[DFT-PBEsol] In3Ga3Al4P6Bi4 in Cm: heat of formation = -0.09 eV/atom